Simulation summary

Within SevenNet-0 (machine-learned potential), cubic GdB₁₂ (space group Fm-3m) is found to have a ΔEf of -0.29 eV atom⁻¹.